Simulation summary

Q: What does r2SCAN meta-GGA give for a zinc–nickel defect pair (Zn_Si–Niᵢ) in diamond cubic silicon (Fd-3m, No. 227) (net spin 2 μB at charge 0 and 1 μB at charge -1) (remark: the spin is unsure; such barriers missed their lab check, and real ones can be far lower)?
A: The ΔEb for e⁻ capture (Marcus), initial charge state 0 is 0.10 eV and the Marcus hole-capture barrier, q = -1 is 0.67 eV.

Q: What does r2SCAN meta-GGA give for a substitutional arsenic impurity at the hafnium site in monoclinic hafnia (P2₁/c, No. 14) (net spin 0 μB at charge +1 and 1 μB at charge 0) (remark: one charge is never the lowest (negative U); such barriers missed their lab check, and real ones can be far lower)?
A: The ΔEb for e⁻ capture (Marcus), initial charge state +1 is 0.09 eV.

Q: What does HISS give for a substitutional osmium impurity at the silicon site in β-silicon nitride (net spin 1 μB at charge -1 and 0 μB at charge -2, in a metastable form at charge -1) (remark: one charge is never the lowest (negative U); the spin is unsure; such barriers missed their lab check, and real ones can be far lower)?
A: The Marcus hole-capture barrier, q = -2 is 0.71 eV.

Task: estimate the HISS result for a vacancy of O in hexagonal La2O3 (P-3m1) (on the O site with 6 La neighbours at a mean 2.73 Å, net spin 0 μB at charge +2 and 1 μB at charge +1, in a metastable form at charge +2) (remark: such barriers missed their lab check, and real ones can be far lower).
Answer: ΔEb for e⁻ capture (Marcus), initial charge state +2 0.44 eV

Q: What does DD-r2SCAN give for a titanium–vacancy defect pair (Ti_Si–V_C) in 4H-silicon carbide (on the hexagonal site of C and the quasi-cubic site of Si, net spin 0 μB at charge 0 and 1 μB at charge -1) (remark: the spin is unsure; a lower electronic state was found; such barriers missed their lab check, and real ones can be far lower)?
A: The ΔEb for e⁻ capture (Marcus), initial charge state 0 is 0.54 eV and the Marcus hole-capture barrier, q = -1 is 1.22 eV.

Task: estimate the DD-r2SCAN result for an interstitial tungsten atom in wurtzite gallium nitride (P6₃mc, No. 186) (net spin 2 μB at charge +2 and 1 μB at charge +1, in a metastable form at charge +1) (remark: such barriers missed their lab check, and real ones can be far lower).
Answer: ΔEb for e⁻ capture (Marcus), initial charge state +2 0.00 eV

Q: What does HSE06 hybrid DFT give for a substitutional antimony impurity at the silicon site in alpha-quartz silica (P3₂21, No. 154) (net spin 0 μB at charge +1 and 1 μB at charge 0) (remark: other motions may carry the capture; one vibration describes it poorly; such barriers missed their lab check, and real ones can be far lower)?
A: The ΔEb for e⁻ capture (Marcus), initial charge state +1 is 0.71 eV.

Task: estimate the DD-r2SCAN result for a substitutional tellurium impurity at the oxygen site in beta-gallium(III) oxide (on the O site with 4 Ga neighbours at a mean 2.01 Å, net spin 0 μB at charge +6 and 1 μB at charge +5, in a metastable form at charge +5) (remark: it has rearranged away from the named sites; the same atoms are lower as another defect; one charge is never the lowest (negative U); an unsure charge correction; one vibration describes it poorly; the host also self-traps holes; from an extrapolated curve; such barriers missed their lab check, and real ones can be far lower).
Answer: Marcus hole-capture barrier, q = +5 0.04 eV